DFT results

r2SCAN+rVV10 predicts that InAg2AsSe4 [No. 1] has a band centre from the valence band top (filled shells, As 4s) of -10.96 eV, an electrons per atom (filled shells, As 4p) of 2.8, an electrons per atom (filled shells, Se 4p) of 4.5 and a band centre from the valence band top (filled shells, Se 4p) of -3.38 eV.
r2SCAN+U gives CsNpBr6 [R-3m] a band centre from the valence band top (filled shells, Br 4p) of -1.46 eV.